DFT results

Fe2STe, sheet, +4.8% uniaxial strain in its plane, at right angles to a shortest lattice vector | GGA-PBEsol (remark: doubtful) | vacuum work function: 4.38 eV
ReMoS<sub>2</sub>Se<sub>2</sub>, two-dimensional structure, biaxial in-plane strain ε = +0.5% | PBE+SOC (remark: doubtful) | vacuum work function: 4.71 eV
SnZrTaSe6, sheet | GGA-PBE | vacuum work function: 5.48 eV
NbWS4, sheet, +2% uniaxial strain in its plane, at right angles to a shortest lattice vector | GGA-PBE | vacuum work function: 5.91 eV
ReMoS<sub>4</sub>, two-dimensional structure, biaxial in-plane strain ε = +2.4% | GGA-PBE | vacuum work function: 4.35 eV
Mo3WS8, sheet | GGA-PBE | vacuum work function: 5.75 eV
ordered ReS1.5Se0.5, nanosheet | r²SCAN (remark: doubtful) | vacuum work function: 4.43 eV
CoRuCl<sub>6</sub>, two-dimensional structure | GGA-PBEsol | vacuum work function: 6.00 eV